DFT results

Compound; Theory; Ta-C distance in the transition state (breaking bond) [Å]; Magnitude of the transition state's imaginary frequency (rigid slab) [cm-1]; Net Bader charge on the adsorbate in the transition state [e]; Zero-point correction to the forward barrier [eV]
the reaction Ta(NH3)Cp(CO)4* → Ta(NH3)Cp(CO)3* + CO* on N-terminated ε-TaN(10-11); rev-vdW-DF2; 2.95; 196; -3.09; -0.01